First-principles data

* SbTeSe (C2/m, No. 12): r2SCAN+D4 E_f -0.15 eV/atom
* InZrI3 (P-31m, No. 162): r2SCAN+rVV10 E_f -0.76 eV/atom
* MgRhBi (Ima2, No. 46): r2SCAN+rVV10 E_f -0.33 eV/atom
* Mo5Si2As (I4/mcm, No. 140): r2SCAN meta-GGA E_f -0.21 eV/atom
* SrCaMg4BiSb3 (P21/m, No. 11): r2SCAN meta-GGA E_f -0.75 eV/atom
* MnVO3 (Cc): r2SCAN+U E_f -2.28 eV/atom
* K4Cu2O3 (P-1, No. 2): r2SCAN+U E_f -1.18 eV/atom
* LiScF4 (I41/a): r2SCAN meta-GGA E_f -3.90 eV/atom